## Sr<sub>2</sub>Pd<sub>4</sub>GeAs<sub>3</sub> (#115), neutral missing Pd atom (site 1 of 3), 30-atom cell, chemical potentials of the pure elements
r2SCAN meta-GGA results
formation enthalpy: 1.07 eV

## Cd3ZnSe4 (Amm2), neutral Zn vacancy, 32-atom cell, from the pure elements
r2SCAN meta-GGA results
formation enthalpy: 3.74 eV

## ordered Hg<sub>0.5</sub>Zn<sub>0.5</sub>Te (#1), neutral missing Hg atom (site 2 of 3), 24-atom cell, chemical potentials of the pure elements
DFT (PBEsol) results
formation enthalpy: 1.39 eV

## ordered Ta<sub>0.125</sub>Nb<sub>0.875</sub>As<sub>0.125</sub>P<sub>0.875</sub> (#3), neutral As-on-P antisite defect (site 3 of 5), 32-atom cell, chemical potentials of the pure elements
HSE06 hybrid DFT results
remark: doubtful: it includes the strain energy of another functional's geometry
formation enthalpy: 0.66 eV

## MoRu<sub>4</sub>Al<sub>3</sub> (#123), neutral missing Al atom (site 1 of 3), 32-atom cell, chemical potentials of the pure elements
OFR2 results
remark: doubtful: it includes the strain energy of another functional's geometry
formation enthalpy: 4.07 eV

## MnPt<sub>3</sub>O<sub>6</sub> (#65), neutral O self-interstitial, 30-atom cell, chemical potentials of the pure elements
r²SCAN+rVV10 results
remark: not the ground state
formation enthalpy: 2.49 eV

## ScInN2 (C2/c), neutral N interstitial, 32-atom cell, from the pure elements
r2SCAN meta-GGA results
formation enthalpy: 3.72 eV

## Ca<sub>2</sub>Pd<sub>2</sub>Cu<sub>4</sub>P<sub>5</sub> (#139), neutral missing Pd atom, 26-atom cell, chemical potentials of the pure elements
rev-vdW-DF2 results
remark: doubtful: it includes the strain energy of another functional's geometry
formation enthalpy: 0.51 eV

## Y<sub>2</sub>PdGa<sub>7</sub> (#99), neutral missing Y atom (next to 16 Ga), 30-atom cell, chemical potentials of the pure elements
r2SCAN meta-GGA results
formation enthalpy: 2.70 eV

## ordered Mg<sub>0.125</sub>Zn<sub>0.875</sub>O (#160), neutral missing O atom (site 2 of 8), 48-atom cell, chemical potentials of the pure elements
MACE-MPA-0 (machine-learned potential) results
formation enthalpy: 4.25 eV

## Sr<sub>2</sub>Pd<sub>3</sub>AsP<sub>2</sub> (#71), neutral missing Pd atom (site 2 of 4), 32-atom cell, chemical potentials of the pure elements
r²SCAN+SOC results
remark: doubtful: it includes the strain energy of another functional's geometry
formation enthalpy: 1.16 eV

## PdNiAuIn (#47), neutral Ni-on-In antisite defect, 32-atom cell, chemical potentials of the pure elements
r²SCAN+rVV10 results
formation enthalpy: 1.83 eV